orthorhombic NaSF5 in Pnma by r2SCAN meta-GGA => b-axis hole effective mass 8.0 m₀, a-axis hole mass mh,a 9.2 m₀, hole effective mass along the c axis 21 m₀
triclinic C12H20Cl8N2Ni3O2 in P-1 by r²SCAN+rVV10 => occupation n_2p per C atom 2.9, occupied C 2p band center relative to the valence band maximum -5.19 eV, occupation n_2p per O atom 5.0, occupied O 2p band center relative to the valence band maximum -5.42 eV, occupation n_3p per Cl atom 5.6, occupied Cl 3p band center relative to the valence band maximum -2.12 eV
Sn3Se3S in P21/m, 119Sn Mössbauer spectrum by r²SCAN+rVV10 => mean isomer shift δ with respect to CaSnO3 or SnO2 2.70 mm/s
orthorhombic MnAgNa2Cl5 in Cmc2_1 by r²SCAN+U => average Bader volume of Na 9.9 Å³, average Bader volume of Ag 22.4 Å³, average Bader volume of Mn 11.5 Å³, average Bader volume of Cl 31.4 Å³
Rb2TbErTe4 in P2/m by HSE06 hybrid DFT (remark: 4f levels left out) => calculated band gap 1.9 eV
monoclinic Tc2Y5O12 in C2/m by r2SCAN meta-GGA => average Bader volume of Y 12.5 Å³, average Bader volume of Tc 9.7 Å³, average Bader volume of O 13.8 Å³
Tb4FeGa12 in Im-3m by r2SCAN meta-GGA => B0 84 GPa
monoclinic GaInCu2Te2Se2 in C2 by r²SCAN+rVV10 => mean Bader effective charge QB of Cu 0.32 e, mean Bader effective charge QB of In 0.95 e, mean Bader effective charge QB of Ga 0.86 e, mean Bader effective charge QB of Te -0.47 e, mean Bader effective charge QB of Se -0.75 e
tetragonal Ni2LuGe2 in I4/mmm by r2SCAN meta-GGA => interband part of Im ε(ω) at a photon energy of 0.5 eV 52, interband part of Im ε(ω) at a photon energy of 0.75 eV 35, interband part of Im ε(ω) at a photon energy of 1 eV 23, interband part of Im ε(ω) at a photon energy of 1.25 eV 14, interband part of Im ε(ω) at a photon energy of 1.5 eV 11, interband part of Im ε(ω) at a photon energy of 2 eV 9.7
monoclinic UTl2GeS4 in P2/m by r²SCAN+rVV10 => calculated band gap 0.5 eV
KHg2RuCl8 in P-1 by r²SCAN+rVV10 => absolute value of the spin moment μS at the Ru site (SOC included) 0.72 μB
tetragonal Zr3Mg5 in P4/mmm by r2SCAN meta-GGA => free-carrier plasma frequency 3.70 eV, root-mean-square Fermi velocity 5.06 ×10⁵ m/s, resistivity–mean free path product (ρλ) 20.9 ×10⁻¹⁶ Ω m², minimum plasma energy ħω_p 2.69 eV, maximum plasma frequency 4.12 eV, figure of merit ρλ along the optimal transport axis 16.9 ×10⁻¹⁶ Ω m²